First-principles data

formula, space group, case, method, DOS near E_F (about ±0.4 eV) [states/eV per atom]
Mo4TaV3, "Pmmm, No. 47", "Ti replacing vanadium (Ti_V) (site 1 of 2), 1 out of 12", OFR2, 0.911